DFT results

Formula & Symmetry & Case & Theory & Remark & Result \\
\hline
Be$_{3}$CoTi$_{4}$ & #166 & - & DFT (r2SCAN) & - & modulus of rigidity 73 GPa; elastic modulus 185 GPa \\
HfTiN2 & R-3m & (10-14) surface & DFT (r2SCAN) & - & vacuum work function 2.35 eV \\
CsDyS2 & P63/mmc & (10-11) surface & r²SCAN+rVV10 & - & γ$_{surf}$ 0.67 J/m^2 \\
TcIn$_{22}$Sc$_{8}$MgS$_{48}$ & #146 & - & DFT (r2SCAN) & - & bulk modulus K 84 GPa \\
Os4GeSi3 & R3 & (10-14) surface & DFT (r2SCAN) & may be polar & γ$_{surf}$ 2.28 J/m^2 \\
Ga$_{12}$In$_{11}$Ge$_{2}$P$_{23}$ & #156 & - & hybrid DFT (HSE06) & - & calculated band gap in the presence of spin-orbit coupling 0.09 eV; density ρ 4.46 g/cm3; energy above the convex hull of competing phases 77 meV/atom \\
InGdGe$_{30}$Te$_{24}$Se$_{8}$ & #8 & - & r²SCAN+rVV10 & - & E$_{f}$ -0.13 eV/atom \\
WTi$_{4}$Sc$_{3}$N$_{8}$ & #12 & - & DFT (r2SCAN) & - & atomic volume 10.1 Å³/atom \\
Al$_{2}$Mo$_{3}$B$_{12}$ & #65 & - & DFT (r2SCAN) & - & magnetic moment 0.00 μ_B/atom \\
Ni$_{3}$Mn & #139 & - & DFT (r2SCAN) & - & modulus of rigidity 89 GPa; elastic modulus 230 GPa \\
FrRb$_{11}$O$_{11}$C$_{12}$N$_{12}$Se & #1 & - & r²SCANh & - & calculated energy gap 5.25 eV \\
GaAu$_{2}$Sc & #38 & (001) facet, slab: large & BEEF-vdW, on RPBE's structures & - & adsorption energy ΔE_H calculated with the BEEF-vdW functional -0.15 eV; adsorption energy ΔE_S calculated with the BEEF-vdW functional -1.06 eV; ΔE_H* − ΔE_S* from BEEF-vdW 0.91 eV \\
ZnNi$_{2}$Ge$_{3}$ & #20 & - & DFT (r2SCAN) & - & magnetic moment 0.00 μ_B/atom \\
BaBiO3 & P-1 & - & DFT-PBEsol & - & modulus of rigidity 27 GPa; elastic modulus 71 GPa \\
Sr$_{7}$Ru$_{12}$O$_{40}$ & #2 & - & DFT (r2SCAN) & - & modulus of rigidity 35 GPa; elastic modulus 92 GPa \\
ordered Hg$_{0.25}$Cd$_{0.75}$O & #31 & - & DFT (r2SCAN) & - & density ρ 7.54 g/cm3; energy above the convex hull of competing phases 111 meV/atom; cohesive energy per atom 2.81 eV/atom \\
GaO$_{2}$H$_{2}$F & #5 & - & vdW-DF3-opt2 & - & magnetic moment 0.00 μ_B/atom \\
Cu$_{3}$Ni$_{4}$V$_{2}$ & #12 & - & DFT (r2SCAN) & the magnetic order is undecided & magnetic moment 0.00 μ_B/atom \\
PbGe$_{12}$Si$_{11}$O$_{48}$ & #5 & - & hybrid DFT (HSE06) & - & calculated energy gap 4.55 eV \\
Zr$_{9}$Be$_{8}$PbSi$_{8}$Bi & #156 & - & DFT-PBEsol & - & bulk modulus K 121 GPa \\
PbZn31Te32 & Pm & - & r²SCAN+rVV10 & - & E$_{f}$ -0.51 eV/atom \\
Pb$_{4}$Ca$_{2}$SrS$_{7}$ & #12 & - & hybrid DFT (HSE06) & - & calculated energy gap 2.40 eV \\
Ni$_{2}$CoTa & #139 & - & DFT (r2SCAN) & - & E$_{f}$ -0.23 eV/atom \\
Pt$_{2}$La$_{2}$O$_{7}$ & #227 & - & DFT-PBEsol & - & calculated direct band gap 1.27 eV \\